Computed values

Task: estimate the LC-ωPBE-D3(BJ)/SMD//B3LYP-D4 result for Si–Si bond rupture in aqueous medium with NH₃ as the etching species (silicon represented by the cluster SiH(SiH₃)₂–SiH₃) (1 M etchant, +3 explicit H2O, direct reaction, no adduct formed) (remark: this method missed its lab check).
Answer: maximum Gibbs energy rise from the reactants or any minimum to a later transition state at 25 °C 160.7 kJ mol⁻¹ and log10 of the Eyring rate constant per bond (s⁻¹) at 25 °C and 1 M etchant -15.4

Task: estimate the ωB97M-V/C-PCM//B3LYP-D4 result for the Si(CH₃)(OH)₂-OSiH₃ + H2O reaction (aqueous, H₂SO₄-assisted, Si-O cleavage, low-k OSG cluster model) (3 extra explicit H2O, [preassociated etchant] = 1 M, associative mechanism) (remark: this method missed its lab check).
Answer: maximum Gibbs energy rise from the reactants or any minimum to a later transition state at 25 °C 73.2 kJ mol⁻¹ and log10 of the pseudo-first-order Eyring rate constant per bond in s⁻¹ at 25 °C and 1 mol/L preassociated etchant 0.0

Task: estimate the r²SCAN-D4/SMD//B3LYP-D4 result for the aqueous cleavage of the Si-O bond of Si(C3H7)(OH)2-OSiH3 (a cluster model of a low-k film or a silane's monolayer) by water (helped by H3PO4) (plus 3 explicit H2O, etchant conc. 1 M, proceeding associatively) (remark: this method missed its lab check).
Answer: maximum Gibbs energy rise from the reactants or any minimum to a later transition state at 25 °C 86.5 kJ mol⁻¹ and log10 of the Eyring rate constant per bond (s⁻¹) at 25 °C and 1 M etchant -2.4

Q: What does ωB97M-V/C-PCM//B3LYP-D4 give for the bond-breaking attack of two HF on the Si–Si bond of the Si model cluster Si(SiH₃)F₂-SiH₃ in water (3 extra explicit H2O, [preassociated etchant] = 1 M, associative mechanism) (remark: this method missed its lab check)?
A: The maximum Gibbs energy rise from the reactants or any minimum to a later transition state at 25 °C is 106.0 kJ mol⁻¹ and the log10 of the pseudo-first-order Eyring rate constant per bond in s⁻¹ at 25 °C and 1 mol/L preassociated etchant is -5.8.

Task: estimate the ωB97M-V/C-PCM//B3LYP-D4 result for the Si-N cleavage reaction in silicon nitride wet etching by aqueous HF₂⁻ (model cluster Si(NH₂)₂F-NHSiH₃) (2 added explicit waters, c(etchant) = 1 mol/L, associative path instead of the lowest path located) (remark: this method missed its lab check; ωB97M-V's Si-N barriers are far below those from measured etch rates).
Answer: maximum Gibbs energy rise from the reactants or any minimum to a later transition state at 25 °C 63.6 kJ mol⁻¹

Task: estimate the DLPNO-CCSD(T)/CBS//B3LYP-D4 plus ωB97M-V/SMD solvation result for aqueous Si–C hydrolysis by H2O in SiC or SiCO modeled as a Si(OH)F₂-CH₂SiH₃ cluster (microsolvated by 3 additional waters, in pure water, associative channel) (remark: this method missed its lab check).
Answer: maximum Gibbs energy rise from the reactants or any minimum to a later transition state at 25 °C 174.1 kJ mol⁻¹ and lg(k/s⁻¹) per bond from Eyring theory in pure H2O at 25 °C -17.7

Q: What does r²SCAN-D4/SMD//B3LYP-D4 give for aqueous-phase Si–N bond breaking by H₃PO₄ in silicon nitride modeled by the Si(NH₂)(OH)₂-N(SiH₃)₂ cluster (plus 3 explicit H2O, etchant conc. 1 M, proceeding associatively) (remark: this method missed its lab check; probably overstates the barrier, as another protonated group would leave first; ωB97M-V's Si-N barriers are far below those from measured etch rates)?
A: The maximum Gibbs energy rise from the reactants or any minimum to a later transition state at 25 °C is 36.0 kJ mol⁻¹ and the log10 of the Eyring rate constant per bond (s⁻¹) at 25 °C and 1 M etchant is 6.5.

Q: What does LC-ωPBE-D3(BJ)/SMD//B3LYP-D4 give for the aqueous YCl₂(H₂O)-OY(OH)₂(H₂O) + HCl reaction (Y–O cleavage, Y₂O₃ cluster model) (explicit solvation by 3 further H2O, 1 mol/L etchant with its constituents already together, a pathway other than the lowest identified, initiated by coordination of the new group to the metal) (remark: this method missed its lab check; the metal has fewer neighbors than in many solids, so may react far more easily than its film; the metal may hold too few waters; ωB97M-V's barriers on metals are below measured ones; forms with a further bridge, which can be much lower, were left out)?
A: The maximum Gibbs energy rise from the reactants or any minimum to a later transition state at 25 °C is 64.2 kJ mol⁻¹.

Q: What does LC-ωPBE-D3(BJ)/SMD//B3LYP-D4 give for Al-O bond breaking by HF(aq) plus H₃O⁺(aq) in Al₂O₃ modeled as an Al(OH)F(H₂O)-OAl(OH)₂(H₂O) cluster (via initial addition of the incoming ligand to the metal, 1 M etchant as a preformed complex, 3 added explicit waters) (remark: this method missed its lab check; the metal has fewer neighbors than in many solids, so may react far more easily than its film; the metal may hold too few waters; ωB97M-V's barriers on metals are below measured ones; forms with a further bridge, which can be much lower, were left out)?
A: The maximum Gibbs energy rise from the reactants or any minimum to a later transition state at 25 °C is 52.7 kJ mol⁻¹ and the log10 of the pseudo-first-order Eyring rate constant per bond in s⁻¹ at 25 °C and 1 mol/L preassociated etchant is 3.6.

Q: What does ωB97M-V/C-PCM//B3LYP-D4 give for the oxidative attack of HO₂⁻ on the Si–Si bond of the Si(SiH₃)₂(OH)–SiH₃ cluster model of Si in water (1 mol L⁻¹ etchant, stepwise oxidation mechanism, no extra explicit waters) (remark: this method missed its lab check; with so few waters the separated reactants lie too high, so the etchant seems too reactive)?
A: The maximum Gibbs energy rise from the reactants or any minimum to a later transition state at 25 °C is 42.6 kJ mol⁻¹ and the log10 of the Eyring rate constant per bond (s⁻¹) at 25 °C and 1 M etchant is 5.3.

Q: What does ωB97M-V/SMD//B3LYP-D4 give for the aqueous cleavage of the Si-Si bond of Si(NH2)3-SiH3 (a cluster model of silicon-rich nitride) by HF (plus 3 explicit H2O, etchant conc. 1 M, proceeding associatively) (remark: this method missed its lab check; probably overstates the barrier, as another protonated group would leave first)?
A: The largest free energy barrier at 25 °C measured from the reactants or any preceding on- or off-pathway minimum is 63.9 kJ mol⁻¹, the log10 of the Eyring rate constant per bond (s⁻¹) at 25 °C and 1 M etchant is 1.6 and the decimal logarithm of the second-order Eyring rate coefficient per bond in dm³ mol⁻¹ s⁻¹ at 25 °C and infinite dilution is 9.1.

Q: What does ωB97M-V/C-PCM//B3LYP-D4 give for HOCl-induced Ge–Ge bond oxidation in a Ge(GeH₃)(OH)₂-GeH₃ cluster modeling elemental Ge under aqueous conditions (3 extra explicit H2O, [etchant] = 1 M, multistep oxidation pathway) (remark: this method missed its lab check; B3LYP-D4 and ωB97M-V disagree, so the saddle may be misplaced; ωB97M-V's barriers for Ge and SiGe are far above those from measured etch rates)?
A: The maximum Gibbs energy rise from the reactants or any minimum to a later transition state at 25 °C is 106.2 kJ mol⁻¹ and the log10 of the Eyring rate constant per bond (s⁻¹) at 25 °C and 1 M etchant is -5.8.